Simulation summary

Compound  Space group  Theory  Formation energy per atom [eV atom⁻¹]
SrCa5Se6  C2/m  r²SCAN  -2.3